(310) tetragonal ordered Ba0.75Ca0.25ZrO3 surface in I4mm, #107 by r²SCAN+rVV10 => semilocal ionisation energy 5.36 eV, semilocal electron affinity 1.58 eV
(010) monoclinic ZnBeSi2N4 surface in Pc, #7 by r²SCAN+rVV10 => surface energy 2.57 J/m²
orthorhombic Sc5Ge4 in Pnma, #62 by r²SCAN => formation energy -0.93 eV per atom
(001) tetragonal HfTiSb surface in I4/mmm, #139 by r²SCAN => work function 3.24 eV